* slab of Ge(111) whose top-layer atoms are each capped with one H, etch step (*Ge)SiH(OH)2 + HF(g) + H2O(g) → *GeH + H2O(g) + SiHF(OH)2(g) (HF breaking the last Si-Ge back bond, with H2O as the proton's relay), lateral cell size: 1.25 nm²: transition-state theory on RPBE//r2SCAN+rVV10 (remark: r2SCAN+rVV10 missed its lab check on barriers) log10 k (k in s⁻¹, reaction from the adsorbed state, 25 °C) -8.1, log10 k (k in s⁻¹, reaction from the adsorbed state, 250 °C) 0.2, log10 k (k in s⁻¹, reaction from the adsorbed state, 600 °C) 4.5
* α-cristobalite SiO2(101) with 4.9 single silanols per nm², reaction O-VCl3* + H2O → O-VCl2(OH)* + HCl (co-reactant's ligand exchange; following O-H* + VCl4 → O-VCl3* + HCl; the grafted V is bonded to one O and one OH of the surface), 1.63 nm² cell: transition-state theory on HSE06-D3(BJ)//r2SCAN+rVV10 (remark: r2SCAN+rVV10 missed its lab check on barriers; the products lie above the transition state) log10 of the surface reaction rate constant in s⁻¹, starting from the adsorbed state, at 400 °C 7.4
* clean Si(001)-2×1, reaction Si4H10(g) → Si2H5* + Si2H5* (dissociative adsorption; the two halves go to the two atoms of one dimer) at whichever two nearby dimer atoms give the lowest path (bare Si and bare Si), 2.36 nm² cell: transition-state theory on HSE06-D3(BJ)//r2SCAN+rVV10 (remark: r2SCAN+rVV10 missed its lab check on barriers) log10 of the surface reaction rate constant in s⁻¹, starting from the adsorbed state, at 1000 °C 10.7